C6H12N2PdS4 (P-1); HSE06+D3; calculated lowest direct bandgap 3.574 eV
Ag2BaO3SeSi (Cmm2, no. 35), ε_biax = -1% in the (100) plane; r²SCAN; calculated lowest direct bandgap 0.929 eV
In2AlTeSe2 (Cm), -3% biaxial strain in the (001) plane; HSE06+D3; calculated lowest direct bandgap 2.162 eV; E_strained − E_unstrained 15.55 meV per atom; average in-plane stress (tensile positive) -2.848 GPa
BePb5S3Se3 (P3m1, no. 156); SCAN; calculated lowest direct bandgap 1.291 eV
AgC2Na (P4_2/mmc, no. 131); HSE; calculated lowest direct bandgap 3.244 eV
Sr2Ca2Bi2Se (I4/mmm), at 2 GPa; HSE; calculated lowest direct bandgap 1.054 eV; median photon energy of the optical transitions 3.199 eV
C15H10O2 (P-1, no. 2), under an applied pressure of 3 GPa; r2SCAN0; calculated lowest direct bandgap 2.950 eV
AlGa4In2P7 (R3m, no. 160); HSE; calculated lowest direct bandgap 2.013 eV
AlGaTe2 (I4/mcm, no. 140); HSE; calculated lowest direct bandgap 0.793 eV
MgSeTe3Zn3 (Amm2, no. 38); MS2; calculated lowest direct bandgap 0.994 eV
Te2SeSO8 (Cm), +1% uniaxial strain along [010]; evGW0@r2SCAN; calculated lowest direct bandgap 4.808 eV
BrCl5Rb2Ti (I4mm, no. 107), +2.25% [110] uniaxial strain, lateral dimensions fixed; HSE; calculated lowest direct bandgap 3.195 eV; E_strained − E_unstrained 0.355 meV per atom; σ (uniaxial, tension positive) 0.351 GPa
H5K2Sc (P4/mmm, no. 123); DSH; calculated lowest direct bandgap 5.748 eV
CaHfLa2O6 (P-6m2, no. 187); HSE; calculated lowest direct bandgap 1.818 eV; median photon energy of the optical transitions 9.945 eV
thoreaulite (O6SnTa2), uniaxial [010] strain of +2%; MS0; calculated lowest direct bandgap 2.401 eV
CdMg2Se4Sn (C2/m, no. 12), ε_biax = +0.75% in the (010) plane; B3LYP; calculated lowest direct bandgap 2.537 eV
SSe7Sn3Ti (P3m1, no. 156); HISS; calculated lowest direct bandgap 1.393 eV
CaMgO10Ti4 (Amm2, no. 38), uniaxial [001] strain of +0.5%; HSE; calculated lowest direct bandgap 4.696 eV; directional harmonic mean hole mass ⟨1/mh*⟩⁻¹ 2.083 mₑ
K3LuH2F4 (C2/m); B3PW91; calculated lowest direct bandgap 6.095 eV
MgH2 (Pnma); HLE17; calculated lowest direct bandgap 4.633 eV
YAlCl6 (C2), -2% biaxial strain in the (001) plane; B3LYP; calculated lowest direct bandgap 6.342 eV
FH5Rb2Sn (I4mm, no. 107), uniaxial [100] strain of +0.75%; PBEsol+D3(BJ); calculated lowest direct bandgap 2.048 eV
Bi2Ge2S5 (P-3m1, no. 164), ε_biax = +2.4% in the (0001) plane; HSE; calculated lowest direct bandgap 1.048 eV; median photon energy of the optical transitions 3.226 eV
Ba3Pd4SrTe4 (C2, no. 5), ε_biax = -0.75% in the (010) plane; HSE; calculated lowest direct bandgap 1.078 eV
GeSi5 (C222), +3% biaxial strain in the (001) plane; evGW0@r2SCAN; calculated lowest direct bandgap 0.774 eV
AuZnI3 (C2/m); HSEsol (remark: doubtful: the cell's symmetry or starting geometry may have kept it from a lower structure); calculated lowest direct bandgap 1.748 eV; median photon energy of the optical transitions 6.036 eV
BrCl3Cs2Ge (I4mm, no. 107), fixed Cs2SnCl3Br cell; EV93; calculated lowest direct bandgap 2.143 eV
Ag2CdS4Sn (Ama2, no. 40), fixed Ag2ZnSnS4 cell; GW (G0W0@HSE06); calculated lowest direct bandgap 1.229 eV
CdPb3S3Se (R3m), on the lattice of MgPb3S3Se; LAK; calculated lowest direct bandgap 1.367 eV
FeTi2S4 (Fd-3m), at 6 GPa; optB88-vdW (remark: doubtful: the gap is so narrow that the bands may be crossed or inverted); calculated lowest direct bandgap 0.102 eV
CuCdAlS3 (Cm); r²SCAN; calculated lowest direct bandgap 1.102 eV
Ge4SSn2Te5 (P3m1, no. 156); HSE; calculated lowest direct bandgap 0.589 eV